With HSE06, we obtain for the C–Te complex (Cᵢ–Te_Si) in diamond cubic Si (Fd3̄m, cubic) (remark: the host may rearrange around Te_Si–C_i(0)) a binding energy (positive if they attract) (Te_Si(0) + C_i(0) → Te_Si–C_i(0)) of 1.65 eV.
Calculations on the Sb–Sb complex (Sb_Ge–Sb_Ge) in tetragonal GeO₂ with HSE06 yield a binding energy (positive if they attract) (Sb_Ge(+1) + Sb_Ge(+1) → Sb_Ge–Sb_Ge(+2)) of -0.41 eV.
With HSE06, we obtain for the Y–Sc complex (Y_Zr–Sc_Hf) in HfZrO₄ (Pc, monoclinic) (alloy in an ordered configuration) (remark: the host may rearrange around Sc_Hf–Y_Zr(+2); the host may rearrange around Sc_Hf(+1); the host may rearrange around Y_Zr(+1)) a binding energy (positive if they attract) (Fermi level at the host's own trapped hole's level) of 0.91 eV.
Calculations on the O–O complex (O_Se–O_Se) in 2H-WSe₂ (P6₃/mmc, hexagonal) with HSE06 yield a binding energy (positive if they attract) (Fermi level at the valence band's top) of 0.33 eV, a binding energy (positive if they attract) (Fermi level at mid-gap) of 0.33 eV, a binding energy (positive if they attract) (Fermi level at the conduction band's bottom) of 0.33 eV and a binding energy (positive if they attract) (between neutral defects) of 0.33 eV.
Calculations on the vacancy–P complex (Va_Si–P_C) in 4H-SiC with HSE06 (remark: P_C–v_Si can rearrange into a lower defect; v_Si can rearrange into a lower defect) yield a binding energy (positive if they attract) (P_C(+1) + v_Si(-3) → P_C–v_Si(-2)) of 3.60 eV.
With r²SCAN, we obtain for the La–Ga complex (La_Zr–Ga_Zr) in baddeleyite (ZrO₂) (remark: the host may rearrange around Ga_Zr–La_Zr(0)) a binding energy (positive if they attract) (Ga_Zr(0) + La_Zr(0) → Ga_Zr–La_Zr(0)) of 1.72 eV.
With r²SCAN, we obtain for the vacancy–Si complex (Va_Ga–Si_Ga) in InGaZnO₄ (P2/m, monoclinic) (alloy in an ordered configuration) (remark: the host may rearrange around Si_Ga–v_Ga(+1); Si_Ga–v_Ga can rearrange into a lower defect; the host may rearrange around v_Ga(0); v_Ga can rearrange into a lower defect) a binding energy (positive if they attract) (Si_Ga(+1) + v_Ga(0) → Si_Ga–v_Ga(+1)) of 0.72 eV.
With HSE06, we obtain for the Si–Si complex (Si_Y–Si_Y) in cubic Y₂O₃ (Ia3̄, cubic) a binding energy (positive if they attract) (Si_Y(+1) + Si_Y(+2) → Si_Y–Si_Y(+3)) of 0.55 eV and a binding energy (positive if they attract) (Si_Y(+1) + Si_Y(+1) → Si_Y–Si_Y(+2)) of 0.68 eV.
With HSE06, we obtain for the vacancy–Nb complex (Va_S–Nb_Mo) in molybdenite (MoS₂) (P6₃/mmc, hexagonal) a binding energy (positive if they attract) (Nb_Mo(-1) + v_S(0) + h⁺ → Nb_Mo–v_S(0)) of 0.10 eV, a binding energy (positive if they attract) (Nb_Mo(-1) + v_S(0) → Nb_Mo–v_S(-1)) of 0.08 eV and a binding energy (positive if they attract) (Nb_Mo(-1) + v_S(-1) → Nb_Mo–v_S(-2)) of -0.46 eV.
Calculations on the Zn–N complex (Zn_In–N_O) in bixbyite In₂O₃ with PBE0 yield a binding energy (positive if they attract) (N_O(+4) + Zn_In(0) → N_O–Zn_In(+4)) of 2.73 eV, a binding energy (positive if they attract) (N_O(+4) + Zn_In(-1) → N_O–Zn_In(+3)) of 2.64 eV, a binding energy (positive if they attract) (N_O(+3) + Zn_In(-1) → N_O–Zn_In(+2)) of 2.50 eV, a binding energy (positive if they attract) (N_O(+2) + Zn_In(-1) → N_O–Zn_In(+1)) of 1.76 eV and a binding energy (positive if they attract) (N_O(0) + Zn_In(-1) → N_O–Zn_In(-1)) of 0.29 eV.
Calculations on the Sb–Sb complex (Sb_Ge–Sb_Ge) in Ge-I with HSE06 yield a binding energy (positive if they attract) (Fermi level at the valence band's top) of -0.43 eV, a binding energy (positive if they attract) (Fermi level at mid-gap) of -0.43 eV, a binding energy (positive if they attract) (Fermi level at the conduction band's bottom) of -0.21 eV and a binding energy (positive if they attract) (between neutral defects) of -0.21 eV.
Calculations on the Si–Sc complex (Si_Ga–Sc_Ga) in hexagonal GaN with HSE06 yield a binding energy (positive if they attract) (Fermi level at the valence band's top) of 0.09 eV, a binding energy (positive if they attract) (Fermi level at mid-gap) of 0.10 eV, a binding energy (positive if they attract) (Fermi level at the conduction band's bottom) of 0.09 eV and a binding energy (positive if they attract) (between neutral defects) of 0.09 eV.
Calculations on the Zn–Ca complex (Zn_Al–Ca_Al) in sapphire (Al₂O₃) with HSE06 yield a binding energy (positive if they attract) (Fermi level at mid-gap) of -0.44 eV, a binding energy (positive if they attract) (Fermi level at the conduction band's bottom) of -0.44 eV and a binding energy (positive if they attract) (between neutral defects) of 0.77 eV.
With r²SCAN, we obtain for the Hf–Ca complex (Hf_Ga–Ca_Ga) in β-Ga₂O₃ a binding energy (positive if they attract) (Ca_Ga(0) + Hf_Ga(+1) → Ca_Ga–Hf_Ga(+1)) of 0.27 eV and a binding energy (positive if they attract) (Ca_Ga(-1) + Hf_Ga(+1) → Ca_Ga–Hf_Ga(0)) of 0.56 eV.
Calculations on the vacancy–Ti complex (Va_Hf–Ti_Hf) in o-HfO₂ (Pca2₁, orthorhombic) with PBE0 (remark: Ti_Hf–v_Hf(-4) may not be converged; Ti_Hf–v_Hf can rearrange into a lower defect; v_Hf(-4) may not be converged; v_Hf can rearrange into a lower defect) yield a binding energy (positive if they attract) (Ti_Hf(0) + v_Hf(-4) → Ti_Hf–v_Hf(-4)) of 0.55 eV.
With r²SCAN, we obtain for the Si–Si complex (Si_In–Si_Ga) in CuAu-I ordered InGaAs₂ (alloy in an ordered configuration) (remark: Si_Ga–Si_In(+2) can rearrange into a lower defect) a binding energy (positive if they attract) (Si_Ga(+1) + Si_In(+1) → Si_Ga–Si_In(+2)) of -0.30 eV.